Simulation summary

compound; symmetry; method; cell volume per atom [Å³ per atom]
Ta2TiCo9; R3m, #160; r²SCAN; 11.5